DFT results

[r2SCAN meta-GGA] Pt₃Nd₂P in Fmmm: volume = 21.2 Å³/atom
[G₀W₀@r2SCAN] KIn4 in I4/mmm: lifetime of electrons at 2 eV by G0W0 = 12.2 fs, inelastic mean free path of electrons at 2 eV by G0W0 = 8.9 nm, inelastic mean free path of electrons at 5 eV by G0W0 = 2.2 nm, lifetime of holes at 2 eV by G0W0 = 5.3 fs, inelastic mean free path of holes at 2 eV by G0W0 = 4.0 nm
[HSE06 hybrid DFT] BiSbSeBr in R-3m (remark: without spin-orbit coupling): computed band gap = 0.47 eV
[r2SCAN meta-GGA] InMgCuTe₃ in Cm: net moment = 0.00 μB/atom